{"formula": "cobalt gallium germanide Co₅Ga₄Ge", "sg": "C2/m", "xc": "DFT (r2SCAN)", "V/N [Å³/atom]": 11.7}
{"formula": "Ru-Ga-Al compound RuGaAl", "sg": "I4mm", "xc": "DFT (r2SCAN)", "compression modulus [GPa]": 185}
{"formula": "Ho2Zn6Si3", "sg": "P-62m", "xc": "DFT (r2SCAN)", "compression modulus [GPa]": 97}
{"formula": "Co-Ni-Zn compound Co₄Ni₁₅Zn", "sg": "P4/mmm", "xc": "DFT (r2SCAN)", "largest site-resolved magnetic moment [Bohr magnetons]": 2.08, "μ_0M_s [T]": 0.98, "spin polarization ratio at the Fermi energy (absolute value) [%]": 67, "energy of the lowest non-ferromagnetic order relative to the ferromagnetic state [meV per magnetic atom]": 9}
{"formula": "silver cadmium zinc telluride AgCdZnTe₃", "sg": "C2/m", "case": "(101) slab", "xc": "r2SCAN+rVV10", "surface formation energy [J/m^2]": 0.26}
{"formula": "α-Al₄C₄Si", "case": "(10-10) slab", "xc": "r2SCAN+rVV10", "surface formation energy [J/m^2]": 2.02}
{"formula": "Al₄HfLu₂MgO₁₂", "sg": "Pm", "xc": "hybrid DFT (HSE06)", "formation enthalpy [eV/atom]": -3.30}
{"formula": "magnesium indium nitride Mg₄In₂N", "sg": "I4₁/amd", "xc": "DFT (r2SCAN)", "modulus of elasticity in shear [GPa]": 49, "E-modulus [GPa]": 119}
{"formula": "Rh-Pd compound Rh₄Pd₃", "sg": "R-3m", "case": "(0001) slab", "xc": "DFT (PBEsol)", "surface formation energy [J/m^2]": 1.59}
{"formula": "titanium sulfide Ti₂₄S₂₅", "sg": "C2", "xc": "DFT (r2SCAN)", "formation enthalpy [eV/atom]": -1.62}
{"formula": "iron molybdenum oxide Fe₂Mo₃O₁₂", "sg": "Pbcn", "xc": "r2SCAN+U", "largest site-resolved magnetic moment [Bohr magnetons]": 4.03, "μ_0M_s [T]": 0.00, "energy of the lowest non-ferromagnetic order relative to the ferromagnetic state [meV per magnetic atom]": -6.9, "expt.": "Fe2Mo3O12 (P21/c): ordered moment = 4.34 μB (for Fe, neutron diffraction)"}
{"formula": "Au-Hg compound Au₇Hg", "sg": "P-6m2", "xc": "DFT (r2SCAN)", "net magnetization [μ_B/atom]": 0.00}